* MgF2(110), ligand transfer F* + Sn(acac)2 → acac* + SnF(acac), which hands acac to a top Mg atom (originally bonded to 5 F), 1.58 nm² cell: RPBE//r2SCAN+rVV10 (remark: not checked against measurements) energy of the most strongly bound state found (relative to the separated reactants) -0.63 eV, reaction energy (from the most strongly bound state found to the separated products) 0.45 eV